Simulation summary

tetragonal BaCuPTe4 (I-4) by PBEsol -> polycrystalline shear modulus in the Voigt-Reuss-Hill approximation 7.71 GPa, E_VRH 20.96 GPa, second-order elastic constant C11 42.91 GPa, second-order elastic constant C12 20.61 GPa, second-order elastic constant C13 21.27 GPa, second-order elastic constant C33 24.00 GPa
orthorhombic W2IrRh3Al2 (Cmmm) by PET-OMAD-S (machine-learned potential) -> polycrystalline shear modulus in the Voigt-Reuss-Hill approximation 135.1 GPa, E_VRH 342.6 GPa, maximum zone-centre vibrational frequency of the computational cell 403.1 cm-1, relative energy vs. I4mm ordering 0.399 meV per atom, Poisson's ratio (Voigt–Reuss–Hill average) 0.268, longitudinal acoustic velocity (polycrystalline average) 5.554 km/s
monoclinic Pb3S2Te (C2/c) by PET-OMat-S (machine-learned potential) -> polycrystalline shear modulus in the Voigt-Reuss-Hill approximation 21.68 GPa, E_VRH 55.83 GPa, Poisson's ratio (Voigt–Reuss–Hill average) 0.287, longitudinal acoustic velocity (polycrystalline average) 3.104 km/s, transverse elastic wave velocity in the polycrystal 1.696 km/s, Debye temperature from elastic wave velocities 181.5 K
rhombohedral ordered Sn0.75Ge0.25Se (R3m) by PET-MAD-S 1.6 (machine-learned potential) -> polycrystalline shear modulus in the Voigt-Reuss-Hill approximation 9.58 GPa, E_VRH 23.27 GPa, second-order elastic constant C11 29.52 GPa, second-order elastic constant C12 4.86 GPa, second-order elastic constant C13 9.67 GPa, second-order elastic constant C33 16.88 GPa
Nb8Mn (I4/mmm) by MACE-MPA-0 (machine-learned potential) -> polycrystalline shear modulus in the Voigt-Reuss-Hill approximation 37.17 GPa, E_VRH 104.3 GPa, second-order elastic constant C11 291.8 GPa, second-order elastic constant C12 129.6 GPa, second-order elastic constant C13 125.4 GPa, second-order elastic constant C33 269.1 GPa
hexagonal HfTiP (P-62m) by PET-MAD-S 1.6 (machine-learned potential) -> polycrystalline shear modulus in the Voigt-Reuss-Hill approximation 74.03 GPa, E_VRH 188.9 GPa, second-order elastic constant C11 234.5 GPa, second-order elastic constant C12 81.48 GPa, second-order elastic constant C13 107.7 GPa, second-order elastic constant C33 200.9 GPa
orthorhombic Cu2CdSiS4 (Ama2) by PET-OMat-S (machine-learned potential) -> polycrystalline shear modulus in the Voigt-Reuss-Hill approximation 14.56 GPa, E_VRH 39.94 GPa, maximum zone-centre vibrational frequency of the computational cell 487.7 cm-1, relative energy vs. I-42m ordering 140.9 meV per atom, Poisson's ratio (Voigt–Reuss–Hill average) 0.372, longitudinal acoustic velocity (polycrystalline average) 4.223 km/s
orthorhombic SrCuO2 (Cmmm) by SevenNet-l3i5 (machine-learned potential) -> polycrystalline shear modulus in the Voigt-Reuss-Hill approximation 38.66 GPa, E_VRH 102.5 GPa, Poisson's ratio (Voigt–Reuss–Hill average) 0.325, longitudinal acoustic velocity (polycrystalline average) 5.192 km/s, transverse elastic wave velocity in the polycrystal 2.643 km/s, Debye temperature from elastic wave velocities 368.1 K
rhombohedral RuGaF6 (R-3) by HSE06 -> polycrystalline shear modulus in the Voigt-Reuss-Hill approximation 37.99 GPa, E_VRH 86.00 GPa, second-order elastic constant C11 79.54 GPa, second-order elastic constant C12 -9.88 GPa, second-order elastic constant C13 35.72 GPa, second-order elastic constant C33 105.0 GPa
rhombohedral Zr3Ge2SiN8 (R3m) by SevenNet-0 (machine-learned potential) -> polycrystalline shear modulus in the Voigt-Reuss-Hill approximation 70.72 GPa, E_VRH 190.5 GPa, second-order elastic constant C11 294.3 GPa, second-order elastic constant C12 167.1 GPa, second-order elastic constant C13 144.7 GPa, second-order elastic constant C33 370.9 GPa
monoclinic Co2FeNi6 (C2/m) by EAM (force field) -> polycrystalline shear modulus in the Voigt-Reuss-Hill approximation 73.63 GPa, E_VRH 193.3 GPa, Poisson's ratio (Voigt–Reuss–Hill average) 0.313, longitudinal acoustic velocity (polycrystalline average) 5.541 km/s, transverse elastic wave velocity in the polycrystal 2.892 km/s, Debye temperature from elastic wave velocities 432.9 K
monoclinic InGa2NAsP (Pm) by SevenNet-0 (machine-learned potential) -> polycrystalline shear modulus in the Voigt-Reuss-Hill approximation 27.68 GPa, E_VRH 73.66 GPa, Poisson's ratio (Voigt–Reuss–Hill average) 0.331, Vickers hardness (empirical model) 4.180 GPa, longitudinal acoustic velocity (polycrystalline average) 4.617 km/s, transverse elastic wave velocity in the polycrystal 2.323 km/s
rhombohedral ordered HgSe0.8Te0.2 (R3m) by Stillinger-Weber (force field) -> polycrystalline shear modulus in the Voigt-Reuss-Hill approximation 17.07 GPa, E_VRH 45.84 GPa, second-order elastic constant C11 72.19 GPa, second-order elastic constant C12 37.06 GPa, second-order elastic constant C13 35.27 GPa, second-order elastic constant C33 78.01 GPa
RhCo3Ag3Cu (P-4m2) by PET-OMat-S (machine-learned potential) -> polycrystalline shear modulus in the Voigt-Reuss-Hill approximation 26.82 GPa, E_VRH 75.71 GPa, second-order elastic constant C11 150.0 GPa, second-order elastic constant C12 143.7 GPa, second-order elastic constant C13 128.2 GPa, second-order elastic constant C33 184.2 GPa
Mg2ZrRh4Ge (P4/mmm) by MACE-MPA-0 (machine-learned potential) -> polycrystalline shear modulus in the Voigt-Reuss-Hill approximation 63.56 GPa, E_VRH 168.7 GPa, second-order elastic constant C11 245.3 GPa, second-order elastic constant C12 92.54 GPa, second-order elastic constant C13 141.4 GPa, second-order elastic constant C33 227.6 GPa
monoclinic Ca2RuSbO6 (C2/m) by MACE-MPA-0 (machine-learned potential) -> polycrystalline shear modulus in the Voigt-Reuss-Hill approximation 42.41 GPa, E_VRH 115.9 GPa, Poisson's ratio (Voigt–Reuss–Hill average) 0.366, longitudinal acoustic velocity (polycrystalline average) 6.158 km/s, transverse elastic wave velocity in the polycrystal 2.827 km/s, Debye temperature from elastic wave velocities 408.8 K